Computed values

MgAgCu [Imma], +2% uniaxial strain along [010] | GGA-PBEsol | longest distance from Ag to its first shell of neighbours 3.068 Å | mean transverse strain -0.723 %
CaAgO2 [Cmme], +2.4% uniaxial strain along [001] | GGA-PBEsol | longest distance from Ag to its first shell of neighbours 2.253 Å | mean transverse strain -0.610 %
Sn2Cu2AuAg3 [Pm, no. 6], biaxially strained by +3% in the (010) plane | GGA-PBEsol | longest distance from Ag to its first shell of neighbours 3.332 Å | strain normal to the (010) plane -3.483 %
Sn8AgAu [C222, no. 21], biaxially strained by +1.5% in the (001) plane | GGA-PBEsol | longest distance from Ag to its first shell of neighbours 2.908 Å | strain normal to the (001) plane -1.890 %
Sn2NiAg5 [Pmmn, no. 59], biaxially strained by +1.6% in the (100) plane | GGA-PBEsol | longest distance from Ag to its first shell of neighbours 3.164 Å | strain normal to the (100) plane -1.728 %
MoAg [Cmmm] | GGA-PBEsol | longest distance from Ag to its first shell of neighbours 3.350 Å
AgW6 [Fmmm, no. 69], biaxially strained by -0.8% in the (100) plane | GGA-PBEsol | longest distance from Ag to its first shell of neighbours 3.208 Å | strain normal to the (100) plane 0.778 %
AgW4 [Fmmm, no. 69], biaxially strained by -1.2% in the (001) plane | GGA-PBE | longest distance from Ag to its first shell of neighbours 3.295 Å | strain normal to the (001) plane 0.933 %
PtAgCuAl [Pmmm] | GGA-PBEsol | longest distance from Ag to its first shell of neighbours 2.815 Å
K4NaAgCl6 [Cmmm] | GGA-PBE | longest distance from Ag to its first shell of neighbours 2.724 Å
AgAu2Zr5Hf [Fmm2, no. 42], biaxially strained by +4.5% in the (001) plane | r²SCAN | longest distance from Ag to its first shell of neighbours 3.345 Å | strain normal to the (001) plane -6.155 %
AgNa3H4O4 [Cm, no. 8], -0.75% strain applied along the [010] axis | GGA-PBEsol | longest distance from Ag to its first shell of neighbours 2.615 Å
SnCuAg2 [Pmm2, no. 25], under 10 GPa pressure | GGA-PBE | longest distance from Ag to its first shell of neighbours 2.939 Å | change in volume -8.724 %
Sn2Au2Ag3Pd [Pm, no. 6], biaxially strained by +0.5% in the (010) plane | GGA-PBE | longest distance from Ag to its first shell of neighbours 3.089 Å | strain normal to the (010) plane -0.594 %
AgAu7 [Pmmm, no. 47] | GGA-PBEsol | longest distance from Ag to its first shell of neighbours 2.895 Å
SnCdAgIr [P21, no. 4], biaxially strained by +0.8% in the (100) plane | GGA-PBE | longest distance from Ag to its first shell of neighbours 3.419 Å | strain normal to the (100) plane -0.592 %